Computed values

| formula | theory | work of separation [J/m²] | shortest distance across [Å] | contact potential [eV] |
|---|---|---|---|---|
| film of Fm-3m Rh (100) on P42/n Zr3Ge (100), lattice match 2 | r2SCAN+rVV10 | 5.23 | 2.44 | 1.36 |